Simulation summary

We ran r2SCAN ΔSCF on r2SCAN+rVV10 geometries on an F atom (bonded to 2 Hf of the surface) of the adsorbed product of the step MoF6 → MoF5* + F* on clean monoclinic HfO2(-111) surface (coverage 0.76 per nm²) (remark: not checked against measurements; the product may have lower forms) and found that its F 1s core-level shift with respect to Mo-bound F in gaseous MoF6 is -2.86 eV, its F 1s CLS in the initial-state approximation, relative to F bonded to Mo in isolated MoF6 molecules is -1.90 eV and its final-state relaxation contribution to the F 1s chemical shift from fluorine bonded to molybdenum in the free MoF6 molecule is -0.96 eV. When an F atom (in a molecule with no bond to the surface; bonded to S; F-S 1.55 Å; one of 2 alike) of intact adsorbed SF4 on amorphous Al2O3 with 7.2 OH per nm² (coverage 0.90 per nm²) is calculated with HSE06 ΔSCF on r2SCAN+rVV10 geometries (remark: not checked against measurements; one small patch, and a learned potential made the glass; the surface is metastable, as it has a lower form; partly dissociated, with a bond stretched by over 18%; at best metastable, as a reacted form is lower; less sure, as electrons probably drifted into a level that the hole pulls down), the F 1s core-level binding energy shift ΔEB referenced to F in the 1.56 Å F–S bond of the free SF4 molecule is -0.29 eV. When an F atom (in F6Mo; bonded to Mo, and to Zn of the surface) of reacted MoF6 (turned into F6MoO (with O from the slab, on In and Zn)) on amorphous InGaZnO4 with 6.9 OH per nm² (coverage 0.86 per nm²) is calculated with PBEsol ΔSCF on r2SCAN+rVV10 geometries (remark: not checked against measurements; one small patch, and a learned potential made the glass; the surface is metastable, as it has a lower form; other products may be lower), the F 1s core-level shift with respect to Mo-bound F in gaseous MoF6 is -3.31 eV. We ran r2SCAN ΔSCF on r2SCAN+rVV10 geometries on an F atom (in C4F5; bonded to C; F-C 1.40 Å) of reacted hexafluorobutadiene (split into C4F5 (on Ni and Si) and F (on Si)) on clean NiSi(010) slab (Miller indices referred to the Pnma cell with b shortest) (coverage 0.89 per nm²) (remark: not checked against measurements; the thin slab distorts; the surface is metastable, as it has a lower form; other products may be lower) and found that its F 1s binding energy shift relative to F bonded to C in gas-phase C4F6 (1.35 Å from its heavy neighbor), with the adsorbate-free surface's work function added is -4.02 eV, its initial-state part of the F 1s shift (relative to F bonded to C in gaseous C4F6, 1.35 Å from its heavy neighbour, after adding the adsorbate-free surface's work function) is -1.46 eV and its final-state (screening) part of the F 1s shift (relative to F bonded to C in gaseous C4F6, 1.35 Å from its heavy neighbour, after adding the adsorbate-free surface's work function) is -2.56 eV. We ran PBEsol ΔSCF on r2SCAN+rVV10 geometries on an F atom (bonded to Hf; F-Hf 1.94 Å; one of 2 alike) of intact adsorbed HfF4 on amorphous SiO2 surface with Si-CH3 species at an areal density of 4.1 nm⁻² (coverage 0.69 per nm²) (remark: not checked against measurements; one small patch, and a learned potential made the glass) and found that its F 1s core-level shift with respect to Hf-bound F in gaseous HfF4 is -3.34 eV. We ran PBEsol ΔSCF on r2SCAN+rVV10 geometries on an F atom (bonded to Ir of the surface; one of 2 alike) of reacted F2 (split into 2 × F (on Ir)) on 0.25 ML O(fcc)/Ir(111)-(2×2) (coverage 0.98 per nm²) (remark: not checked against measurements; other products may be lower) and found that its F 1s BE shift vs. F bound to F in F2(g), with the adsorbate-free surface's work function added is -9.11 eV. We ran HSE06 ΔSCF on r2SCAN+rVV10 geometries on an F atom (bonded to Si of the surface; one of 2 alike) of reacted SF4 (split into F2S (on Si) and 2 × F (on Si)) on Si(100)-(2×1) with the dangling bond of every dimer atom saturated by one H (coverage 0.85 per nm²) (remark: not checked against measurements; other products may be lower) and found that its shift in fluorine 1s binding energy from the average for nonequivalent fluorine atoms bonded to sulfur in SF4 vapor is -3.80 eV. When an F atom (bonded to 3 Ru of the surface) of the adsorbed product of the step WF6 → WF5* + F* on bare Ru(0001) (coverage 0.99 per nm²) is calculated with r2SCAN ΔSCF on r2SCAN+rVV10 geometries (remark: not checked against measurements; the product may have lower forms), the F 1s binding energy shift relative to F bonded to W in gas-phase WF6 (work function of the adsorbate-free surface added) is -5.23 eV, the initial-state F 1s chemical shift referenced to W-bonded F in the free WF6 molecule, after adding the surface's pre-adsorption work function is -1.70 eV and the final-state term of ΔBE(F 1s) vs. F bonded to W in gas-phase WF6, after adding the work function Φ of the adsorbate-free surface is -3.53 eV. When interstitial F (F_i) in zinc blende Si0.5Ge0.5 (F-43m) (an ordered alloy, charge +1, atom: F with 1 Si at 1.69 Å and 1 Ge at 1.97 Å, part of the defect) is calculated with PBEsol ΔSCF on r2SCAN geometries (remark: such values missed their lab check, which had only other elements; metastable, as the same atoms form a lower defect; one k-point can split like atoms by about 0.3 eV), the F 1s core-level binding energy shift relative to interstitial F in charge state -1 is 3.15 eV. When the complex formed by a F-for-O substitution and a Cl-for-O substitution (F_O–Cl_O) in monoclinic ZrO2 (P2_1/c) (charge +2, on the O site with 3 Zr at 2.05 to 2.16 Å, atom: F with 3 Zr at 2.16 to 2.43 Å, 4 O at 2.54 to 2.63 Å and 1 Cl at 2.71 Å, part of the defect) is calculated with HSE06 ΔSCF on r2SCAN geometries (remark: such values missed their lab check, which had only other elements), the ΔEB(F 1s) relative to F_O (q = +1) is -0.12 eV.